r2SCAN+rVV10 gives the stannite Cu$_2$CdSiTe$_4$(001) surface an IP of 4.81 eV.

DFT (r2SCAN) gives cubic BaNi$_4$Sn$_{12}$ (#204) a heat of formation of -0.18 eV atom⁻¹.

DFT (r2SCAN) gives Nb2PdIn (Pmma) a mean atomic volume of 17.8 Å³/atom.

DFT (r2SCAN) predicts that a neutral Ir vacancy in Ir3Ga5 (P-4n2) has a ΔM$_{tot}$ per vacancy of 0.00 μB.

DFT (r2SCAN) predicts that TaW2 (Fmmm) has a K$_0$ of 279 GPa.

DFT (r2SCAN) predicts that the monoclinic YMoN$_2$(31$\bar{1}$) surface (#12) has a workfunction of 2.16 eV.

DFT (r2SCAN) gives a single indium impurity atom in hexagonal Ti$_3$AlC$_2$ (#194) an Al-site substitutional solution enthalpy of In of -0.77 eV, an enthalpy of solution of In substituting for Al at the solubility limit of 0.04 eV and a misfit volume of substitutional indium on the aluminum sublattice of 4.1 Å^3.

r2SCAN+rVV10 predicts that the orthorhombic YAu(110) surface (#63) has a workfunction of 3.90 eV.